Calculated properties

[PBE linear response, Monte Carlo] Rb3CrI5Cl (Amm2), transition: Néel: antiferromagnetic ordering temperature T_N from linear-response exchange parameters = 24 K
[PBE+U linear response, Monte Carlo] MnNbAsO2 (Ama2), transition: Néel: antiferromagnetic ordering temperature T_N from linear-response exchange parameters = 277 K
[r²SCAN linear response, Monte Carlo] AuRuF6 (gold ruthenium fluoride) (P-1): antiferromagnetic ordering temperature T_N from linear-response exchange parameters = 127 K
[PBE+U linear response, Monte Carlo] AgRuF7 (Imma), transition: Néel: antiferromagnetic ordering temperature T_N from linear-response exchange parameters = 23 K
[r²SCAN linear response, Monte Carlo] Ba3FeOsO7 (I4mm), transition: Néel: antiferromagnetic ordering temperature T_N from linear-response exchange parameters = 429 K
[r²SCAN+U linear response, Monte Carlo] Co3Cr2F15 (C2/c), transition: Néel: antiferromagnetic ordering temperature T_N from linear-response exchange parameters = 238 K
[r²SCAN+U linear response, Monte Carlo] Ba6Mn2PdTe3O18 (P-3m1), transition: Néel: antiferromagnetic ordering temperature T_N from linear-response exchange parameters = 70 K
[PBE+U linear response, Monte Carlo] RbFeF4 (rubidium iron fluoride) (P4/mbm), transition: Néel: antiferromagnetic ordering temperature T_N from linear-response exchange parameters = 207 K; vs observed: RbFeF4 (phase not stated): Néel temperature 133.4 K